Compound & Space group & Method & Average volume per atom [Å3/atom] \\
\hline
Au$_4$BaAs$_2$ & No. 12 & DFT (PBEsol) & 23 \\
Ti6In2O & Fm-3m & r2SCAN+rVV10 & 16 \\